{"compound": "EuAu2", "space_group": "P6/mmm", "method": "PBE", "largest atomic moment [μB]": 6.78, "magnetisation [T]": 1.11, "size of the spin polarisation at Fermi level [%]": 48, "lead of parallel spins over the best other order [meV per magnetic atom]": 6}
{"compound": "VFeNi2", "space_group": "Pmmm", "method": "r²SCAN", "volume [Å³ per atom]": 11.3}